DFT results

| formula | space group | functional | isochoric heat capacity (50 K) [J/(mol K)] | isochoric heat capacity (100 K) [J/(mol K)] | isochoric heat capacity (200 K) [J/(mol K)] | isochoric heat capacity (298 K) [J/(mol K)] | isochoric heat capacity (600 K) [J/(mol K)] | isochoric heat capacity (1000 K) [J/(mol K)] |
|---|---|---|---|---|---|---|---|---|
| MgCd4Te5 | I-4m2 | r²SCAN+rVV10 | 125 | 195 | 233 | 242 | 247 | 249 |